Calculated properties

Task: estimate the G0W0 from r2SCAN result for MgSiF6 (P312).
Answer: min. Eg^dir (G0W0, r2SCAN start) 13.74 eV and Eg,dir − Eg (G0W0 on r2SCAN) 0.02 eV

Q: What does G0W0 from r2SCAN give for Cd3PCl3 (Pm-3m)?
A: The min. Eg^dir (G0W0, r2SCAN start) is 2.03 eV and the Eg,dir − Eg (G0W0 on r2SCAN) is 1.08 eV.